First-principles data

crystal; case; theory; remark; energy above the polar orthorhombic phase (Pca2_1) [meV per formula unit]
monoclinic ZrO2 of space group P21/c doped with Y (6.25% of cation sites) and Ti (3.12% of cation sites), compensated by vacancies on 1.56% of O sites; no applied stress, one SQS realization with cell contents Zr29Y2TiO63; r²SCAN; not checked against measurements; -47.4
HfO2 + 18.8 at.% Sc (cation basis), orthorhombic Pbca, antipolar, with 4.69% of O sites empty to balance the dopant charge; no applied stress, one SQS realization with cell contents Hf26Sc6O61; r²SCAN; "not checked against measurements; the polar phase is strongly distorted; a more distorted form of the stress-free polar phase is lower"; -10.4
antipolar orthorhombic (Pbca) ZrO2 with Gd on 6.25% of the cation sites and Nb on 6.25% of the cation sites; stress-free, one quasi-random Zr28Gd2Nb2O64 cell; r2SCAN+rVV10; not checked against measurements; -13.1
t-ZrO2 (space group P42/nmc) co-doped with 3.12% Al and 3.12% Sc on cation sites plus 1.56% compensating V_O per O site; no applied stress, one SQS realization with cell contents Zr30AlScO63; LDA; the same calculation in r2SCAN+rVV10 missed its lab check; -15.6
antipolar Pbca Hf0.5Zr0.5O2 co-doped with 6.25% Nb on the cation sublattice and 3.12% N on the anion sublattice; no applied stress, one SQS realization with cell contents Hf15Zr15Nb2O62N2; LDA; not checked against measurements; -15.8
tetragonal (P42/nmc) Hf0.5Zr0.5O2 doped with Ge on 6.25% of the cation sites, plus uncompensated vacancies on 3.12% of the O sites; no applied stress, one SQS realization with cell contents Hf15Zr15Ge2O62; GGA-PBEsol; the same calculation in r2SCAN+rVV10 missed its lab check; 9.5
(Gd, Nb) co-doped monoclinic Hf0.5Zr0.5O2 (P21/c) with 12.5% Gd and 12.5% Nb on the cation sites; no applied stress, one SQS realization with cell contents Hf12Zr12Gd4Nb4O64; LDA; not checked against measurements; -21.5
In,Nb co-doped antipolar orthorhombic Pbca ZrO2 with 12.5% In and 12.5% Nb on the cation sites; no applied stress, one SQS realization with cell contents Zr24In4Nb4O64; LDA; not checked against measurements; -12.3
HfO2 + 12.5 at.% Dy (cation basis), orthorhombic Pbca, antipolar, with 3.12% of O sites empty to balance the dopant charge; no applied stress, one SQS realization with cell contents Hf28Dy4O62; GGA-PBEsol; not checked against measurements; -2.6
non-polar orthorhombic (Pbcn) HfO2 with Mn on 3.12% of the cation sites and compensating vacancies on 1.56% of the O sites; stress-free, one quasi-random Hf31MnO63 cell; GGA-PBEsol; not checked against measurements; 75.2
(Y, Ta) co-doped monoclinic Hf0.5Zr0.5O2 (P21/c) with 12.5% Y and 12.5% Ta on the cation sites; no applied stress, one SQS realization with cell contents Hf12Zr12Y4Ta4O64; HSE06 on r2SCAN+rVV10 geometries; not checked against measurements; -46.7
antipolar Pbca ZrO2 co-doped with 12.5% La on the cation sublattice and 6.25% F on the anion sublattice; no applied stress, one SQS realization with cell contents Zr28La4O60F4; GGA-PBEsol; not checked against measurements; -2.0
monoclinic ZrO2, space group P21/c, doped with antimony (18.8% of cation sites) and containing 4.69% compensating oxygen vacancies; no applied stress, one SQS realization with cell contents Zr26Sb6O61; GGA-PBEsol; not checked against measurements; -5.5
t-Hf0.5Zr0.5O2 (space group P42/nmc) co-doped with 12.5% La and 6.25% Ce on cation sites plus 3.12% compensating V_O per O site; no applied stress, one SQS realization with cell contents Hf13Zr13La4Ce2O62; HSE06 on r2SCAN+rVV10 geometries; "the same calculation in r2SCAN+rVV10 missed its lab check; the polar phase is strongly distorted; the tetragonal cell is distorted, and is tetragonal only on average"; -7.4
P42/nmc-phase ZrO2 whose cation sites are 6.25% Co and whose O sites are 3.12% vacant, the vacancies compensating the dopant; no applied stress, one SQS realization with cell contents Zr30Co2O62; LDA; the same calculation in r2SCAN+rVV10 missed its lab check; -32.4
antipolar orthorhombic (Pbca) Hf0.5Zr0.5O2 with Sc on 6.25% of the cation sites, compensating vacancies on 1.56% of the O sites and uncompensated vacancies on 3.12% of the O sites; stress-free, one quasi-random Hf15Zr15Sc2O61 cell; HSE06 on r2SCAN+rVV10 geometries; not checked against measurements; -5.8
monoclinic (P21/c) ZrO2 with Zn on 6.25% of the cation sites and compensating vacancies on 3.12% of the O sites; stress-free, one quasi-random Zr30Zn2O62 cell; HSE06 on r2SCAN+rVV10 geometries; not checked against measurements; -63.8
non-polar orthorhombic Hf0.5Zr0.5O2 (space group Pbcn) co-doped with 12.5 cat.% Ga and 12.5 cat.% Ta; no applied stress, one SQS realization with cell contents Hf12Zr12Ga4Ta4O64; GGA-PBEsol; not checked against measurements; 21.2
antipolar orthorhombic (Pbca) HfO2 with Sr on 6.25% of the cation sites and compensating vacancies on 3.12% of the O sites, with the dopants filling adjacent cation planes in turn, normal to the polar phase's b axis; no applied stress or strain, modeled with a Hf30Sr2O62 cell; GGA-PBEsol; not checked against measurements; -19.5
vacancy-compensated antipolar Pbca-ZrO2 (3.12 cation% Gd, 3.12 cation% Ga, 1.56% of O sites vacant); no applied stress, one SQS realization with cell contents Zr30GdGaO63; r2SCAN+rVV10; not checked against measurements; -12.0
P42/nmc-phase HfO2 whose cation sites are 18.8% Ga and whose O sites are 4.69% vacant, the vacancies compensating the dopant; no applied stress, one SQS realization with cell contents Hf26Ga6O61; r²SCAN; "the same calculation in r2SCAN+rVV10 missed its lab check; the tetragonal cell is distorted, and is tetragonal only on average"; -45.3
In,Ta co-doped antipolar orthorhombic Pbca HfO2 with 6.25% In and 6.25% Ta on the cation sites; no applied stress, one SQS realization with cell contents Hf28In2Ta2O64; r2SCAN+rVV10; not checked against measurements; -17.8
(La, Nb) co-doped monoclinic HfO2 (P21/c) with 3.12% La and 3.12% Nb on the cation sites; no applied stress, one SQS realization with cell contents Hf30LaNbO64; LDA; not checked against measurements; -39.5
Sc,Nb co-doped antipolar orthorhombic Pbca ZrO2 with 3.12% Sc and 3.12% Nb on the cation sites; no applied stress, one SQS realization with cell contents Zr30ScNbO64; r2SCAN+rVV10; not checked against measurements; -13.6
In/Ta co-doped tetragonal Hf0.5Zr0.5O2 (P42/nmc) with 6.25% In and 6.25% Ta on the cation sites; no applied stress, one SQS realization with cell contents Hf14Zr14In2Ta2O64; LDA; the same calculation in r2SCAN+rVV10 missed its lab check; 43.7
ZrO2 + 18.8 at.% Dy (cation basis), orthorhombic Pbca, antipolar, with 4.69% of O sites empty to balance the dopant charge; no applied stress, one SQS realization with cell contents Zr26Dy6O61; HSE06 on r2SCAN+rVV10 geometries; "not checked against measurements; the polar phase is strongly distorted; a more distorted form of the stress-free polar phase is lower; the antipolar phase is strongly distorted; a more distorted form of the stress-free antipolar phase is lower"; -8.9
N-doped antipolar Pbca HfO2 (9.38% of anion sites) with charge-compensating vacancies on 4.69% of the O sites; no applied stress or strain, modeled with a Hf32O55N6 cell; r2SCAN+rVV10; not checked against measurements; -13.0
antipolar orthorhombic (Pbca) HfO2 with Ce on 12.5% of the cation sites, with the dopants filling adjacent cation planes in turn, normal to the polar phase's b axis; stress-free, Hf28Ce4O64 cell; r2SCAN+rVV10; not checked against measurements; -12.0
monoclinic (P21/c) HfO2 with Te on 6.25% of the cation sites; stress-free, one quasi-random Hf30Te2O64 cell; HSE06 on r2SCAN+rVV10 geometries; not checked against measurements; -74.1
Sn-substituted Pbca ZrO2 (antipolar orthorhombic), Sn/(all cations) = 6.25%; no applied stress, one SQS realization with cell contents Zr30Sn2O64; LDA; not checked against measurements; -12.6
non-polar orthorhombic HfO2 (space group Pbcn) co-doped with 12.5 cat.% Al and 12.5 cat.% Nb; no applied stress, one SQS realization with cell contents Hf24Al4Nb4O64; r2SCAN+rVV10; not checked against measurements; -5.2
antipolar orthorhombic (Pbca) Hf0.5Zr0.5O2 with La on 6.25% of the cation sites and F on 3.12% of the anion sites; stress-free, one quasi-random Hf15Zr15La2O62F2 cell; GGA-PBEsol; not checked against measurements; -8.0